At the DFT-HSE06 level, the barium tantalum vanadium oxide Ba2TaVO6 (No. 139) (temperature: 300, grain: 50) (remark: without scattering by spins) shows a lattice thermal conductivity in its best direction at 300 K by the Boltzmann equation in HSE06 of 8.11 W/(m K), a mean lattice thermal conductivity with one isotope of each element at 300 K by the Boltzmann equation in HSE06 of 7.59 W/(m K), a lattice thermal conductivity along a at 300 K by the Boltzmann equation in HSE06 of 8.11 W/(m K), a lattice thermal conductivity along b at 300 K by the Boltzmann equation in HSE06 of 8.11 W/(m K) and a lattice thermal conductivity along c at 300 K by the Boltzmann equation in HSE06 of 6.48 W/(m K).
According to DFT-HSE06, LiAlW2Si3N8 (Pm) (temperature: 300) has a lattice thermal conductivity in its best direction at 300 K by the Boltzmann equation in HSE06 of 169.73 W/(m K), a mean lattice thermal conductivity with one isotope of each element at 300 K by the Boltzmann equation in HSE06 of 114.02 W/(m K), a share of the heat-carrying phonons' scattering that is by four-phonon collisions at 300 K by the Boltzmann equation in HSE06 of 2.6 %, a free path beyond which half of the heat is carried at 300 K by the Boltzmann equation in HSE06 of 226.3 nm, a lattice thermal conductivity along a at 300 K by the Boltzmann equation in HSE06 of 148.91 W/(m K) and a lattice thermal conductivity along b at 300 K by the Boltzmann equation in HSE06 of 169.73 W/(m K).
At the DFT-HSE06 level, TbCu3FeTi3O12 (R-3) (temperature: 300) (remark: without scattering by spins) shows a lattice thermal conductivity in its best direction at 300 K by the Boltzmann equation in HSE06 of 3.74 W/(m K), a mean lattice thermal conductivity with one isotope of each element at 300 K by the Boltzmann equation in HSE06 of 3.66 W/(m K), a lattice thermal conductivity along a at 300 K by the Boltzmann equation in HSE06 of 3.74 W/(m K), a lattice thermal conductivity along b at 300 K by the Boltzmann equation in HSE06 of 3.74 W/(m K) and a lattice thermal conductivity along c at 300 K by the Boltzmann equation in HSE06 of 3.43 W/(m K).
At the DFT-HSE06 level, CuPt-ordered GaAlAs2 (R3m) shows a lattice thermal conductivity in its best direction at 300 K by the Boltzmann equation in HSE06 of 46.44 W/(m K).
According to DFT-HSE06, Sr2Al2TiGeO6(BO3)2 (No. 147) (temperature: 300) has a lattice thermal conductivity in its best direction at 300 K by the Boltzmann equation in HSE06 of 7.63 W/(m K), a mean lattice thermal conductivity with one isotope of each element at 300 K by the Boltzmann equation in HSE06 of 6.07 W/(m K), a share of the heat-carrying phonons' scattering that is by four-phonon collisions at 300 K by the Boltzmann equation in HSE06 of 8.0 %, a free path beyond which half of the heat is carried at 300 K by the Boltzmann equation in HSE06 of 16.9 nm, a lattice thermal conductivity along a at 300 K by the Boltzmann equation in HSE06 of 7.63 W/(m K) and a lattice thermal conductivity along b at 300 K by the Boltzmann equation in HSE06 of 7.63 W/(m K).
At the DFT-HSE06 level, ZnAlON (No. 160) (temperature: 300, grain: 20) shows a lattice thermal conductivity in its best direction at 300 K by the Boltzmann equation in HSE06 of 55.07 W/(m K), a mean lattice thermal conductivity with one isotope of each element at 300 K by the Boltzmann equation in HSE06 of 56.51 W/(m K), a share of the heat-carrying phonons' scattering that is by four-phonon collisions at 300 K by the Boltzmann equation in HSE06 of 4.7 %, a free path beyond which half of the heat is carried at 300 K by the Boltzmann equation in HSE06 of 95.1 nm, a lattice thermal conductivity along a at 300 K by the Boltzmann equation in HSE06 of 55.07 W/(m K) and a lattice thermal conductivity along b at 300 K by the Boltzmann equation in HSE06 of 55.07 W/(m K).
According to DFT-HSE06, RaNiO3 (P63/mmc) (temperature: 300) has a lattice thermal conductivity in its best direction at 300 K by the Boltzmann equation in HSE06 of 58.85 W/(m K), a mean lattice thermal conductivity with one isotope of each element at 300 K by the Boltzmann equation in HSE06 of 22.63 W/(m K), a share of the heat-carrying phonons' scattering that is by four-phonon collisions at 300 K by the Boltzmann equation in HSE06 of 13.6 %, a free path beyond which half of the heat is carried at 300 K by the Boltzmann equation in HSE06 of 37.3 nm, a lattice thermal conductivity along a at 300 K by the Boltzmann equation in HSE06 of 1.75 W/(m K) and a lattice thermal conductivity along b at 300 K by the Boltzmann equation in HSE06 of 1.75 W/(m K).
According to DFT-HSE06, ZnGa3GeP5 (C2221) (temperature: 300) has a lattice thermal conductivity in its best direction at 300 K by the Boltzmann equation in HSE06 of 59.98 W/(m K), a mean lattice thermal conductivity with one isotope of each element at 300 K by the Boltzmann equation in HSE06 of 60.38 W/(m K), a share of the heat-carrying phonons' scattering that is by four-phonon collisions at 300 K by the Boltzmann equation in HSE06 of 11.0 %, a free path beyond which half of the heat is carried at 300 K by the Boltzmann equation in HSE06 of 578.2 nm, a lattice thermal conductivity along a at 300 K by the Boltzmann equation in HSE06 of 58.71 W/(m K) and a lattice thermal conductivity along b at 300 K by the Boltzmann equation in HSE06 of 46.88 W/(m K).